Task: estimate the PBEsol result for the band of the O-H stretch of hydrogen-bonded OH bonded to Si (the 3rd highest in wavenumber of 3 such; one mode per cell) at the reacting site after the step O-H* + SiMe3(NMe2) → O-SiMe2(NMe2)* + CH4 on SiO2 (amorphous, surface OH: 4.1 nm⁻²) (1.5 nm² cell) (remark: such values missed their lab check in r2SCAN+rVV10; one small patch, and a learned potential made the glass; the product may have lower forms).
Answer: harmonic wavenumber 1577 cm-1

Task: estimate the r²SCAN+rVV10 result for a gain peak (mostly the symmetric C-H stretch of CH3 bonded to N) in the infrared difference spectrum (after less before, reacting groups only, field normal to the surface, 20 cm-1 line width) of the step O-H* + Hf(NEtMe)4 → O-Hf(NEtMe)3* + HNEtMe on Si(100)-(2×1), with one OH and one H on each dimer, and every OH on the same side of the row (1.2 nm² cell) (remark: the product may have lower forms).
Answer: harmonic wavenumber 2942 cm-1